| Compound | Symmetry | System | Method | Remark | Result | measured |
|---|---|---|---|---|---|---|
| rhombohedral CsNaTlBi | R3m, rhombohedral | neutral native Tl interstitial, 32-atom cell | hybrid DFT (HSE06) | - | computed maximum gap around the Fermi energy 0.665 eV; computed energy gap between occupied and unoccupied states 0.000 eV; largest atomic spin magnetic moment 0.117 μ_B | - |
| SrIn2SnO6 | - | thin (11-20)-oriented layer, about 11 Å thick (on the ordered crystal's own axes) | hybrid DFT (HSE06) | - | computed Eg 3.27 eV | - |
| orthorhombic Mn3Fe4Co2Ni | Pmmm, orthorhombic | - | PBEsol+DMFT | - | largest local d moment surviving at long times in the paramagnet 1.127 μ_B; largest instantaneous d-shell magnetic moment 2.350 μ_B; mass enhancement m*/m 2.068 | - |
| rhombohedral Zr2C | R-3m, rhombohedral | - | DFT (LDA) | doubtful: it includes the strain energy of another functional's geometry | enthalpy of formation -0.66 eV atom⁻¹ | - |
| LiCaAs | - | thin (001)-oriented layer, about 8 Å thick | PBEsol+D3 | - | E_vac − E_VBM 2.70 eV | - |
| rhombohedral La3Rh2 | R-3, rhombohedral | neutral vacant Rh site, 30-atom cell | hybrid DFT (HSE06) | - | electronic density of states near the Fermi level (within about 0.4 eV) 0.680 states/eV per atom | - |
| tetragonal Ag2CuAsS4 | I-4, tetragonal | Au-on-Ag substitution (site 1 of 2), 1 in 8 | BEEF-vdW | - | computed maximum gap around the Fermi energy 0.673 eV; computed energy gap between occupied and unoccupied states 0.291 eV | - |
| tetragonal MnFe2Pt2Ni | P4/mmm, tetragonal | Al-on-Fe substitution (site 3 of 3), 1 in 16 | DFT (PBEsol) | not the ground state | substitution energy -1.67 eV | - |
| monoclinic Sc4TaNb3O16 | C2, monoclinic | - | DFT (PBEsol) | - | onset of the high-absorption region (α ≥ 10/μm) 3.781 eV; reflectance (589 nm) 18.80 %; RI at 589 nm 2.531; absorption index k at 589 nm 0.000; RI at 193 nm 1.899; absorption index k at 193 nm 1.637 | - |
| tetragonal NbRuCu | I4mm, tetragonal | Ti-on-Nb substitution, 1 in 9 | DFT (r2SCAN) | - | lattice parameter a 3.238 angstrom; unit-cell edge length c 8.269 angstrom; average nearest-neighbor distance at the 10-coordinate dopant site 2.679 angstrom; relative variation of the volume per atom -0.601 % | - |
| tetragonal SrAu2ZnSn(100) surface | I-4m2, tetragonal | 6.6 Å film | r²SCAN+SOC | - | computed Eg 0.00 eV | - |
| tetragonal Hf2ZnIn | P4/mmm, tetragonal | - | DFT (r2SCAN) | - | mean atomic volume 19.5 Å^3/atom | - |
| tetragonal Ca2RuRh3Si4 | P-4m2, tetragonal | neutral vacant Ca site, 30-atom cell, from the pure elements | MACE-MPA-0 (machine-learned potential) | - | energy of formation 3.31 eV | - |
| monoclinic Mg5YAg6(001) surface | P2/m, monoclinic | 21.3 Å film | hybrid DFT (HSE06) | doubtful: it includes the strain energy of another functional's geometry | specific surface energy 0.86 J m⁻² | - |
| rocksalt NpN | - | - | r²SCAN-L | - | net magnetic moment μ 1.45 Bohr magnetons per atom | saturation moment per atom 0.7 μB (NaCl type) |
| trigonal Y2SSeH2(11-20) surface | P-3m1, trigonal | 3.8 Å film | WC | - | computed direct band gap 1.365 eV | - |
| monoclinic La5PbSiO12 | C2, monoclinic | - | DFT (PBEsol) | - | S-wave velocity of the polycrystalline material 2.788 km s⁻¹; ΘD (elastic) 376.4 K | - |
| cubic Mg2YAg(110) surface | F-43m, cubic | 7.4 Å film | DFT (r2SCAN) | - | specific surface energy 0.96 J m⁻² | - |
| rhombohedral CaYTeSe | R3m, rhombohedral | neutral Y-on-Te antisite defect, 28-atom cell | WC | - | electronic density of states near the Fermi level (within about 0.4 eV) 0.502 states/eV per atom | - |
| rhombohedral Sc2CdSnO6 | R3, rhombohedral | neutral vacant Cd site, 40-atom cell | DFT (r2SCAN) | - | mean outward relaxation of the nearest neighbours around the defect 0.112 angstrom; maximum host-atom displacement Δr_max 0.210 angstrom | - |
| zincblende BePo(110) surface | - | 8.2 Å film | hybrid DFT (HSE06) | - | computed Eg 2.15 eV | - |
| tetragonal Sr5Se4Te | I4/m, tetragonal | - | DFT (PBEsol) | - | enthalpy of formation -2.00 eV atom⁻¹ | - |
| cubic ScZrNi2 | Fm-3m, cubic | neutral vacant Sc site, 32-atom cell | DFT (r2SCAN) | - | mean outward relaxation of the nearest neighbours around the defect 0.192 angstrom; maximum host-atom displacement Δr_max 0.199 angstrom | - |
| tetragonal Mn3Pt12Sn | P4/mmm, tetragonal | - | DFT (PBEsol) | - | electronic density of states near the Fermi level (within about 0.4 eV) 0.752 states/eV per atom; spin polarisation in the vicinity of the Fermi level 31.51 %; largest atomic spin magnetic moment 3.798 μ_B | - |